Crystal & Method & Remark & Result \\
\hline
W(110) bonded to HfO$_{2}$(101) (tetragonal zirconia structure) & r2SCAN+rVV10 & this method failed a lab check: a work of adhesion's change between two substrates & ideal work of separation 1.86 J/m2; adhesion work (no more than twice the surface energy of the metal) 1.86 J/m2; Young contact angle θ$_{Y}$ 122 degrees \\
HoHg(110) on Ba$_{2}$OTe(001), coincidence cell 2 & r2SCAN+rVV10 & - & d$_{min}$ (film–substrate) 3.09 angstrom; interface dipole barrier 1.51 eV \\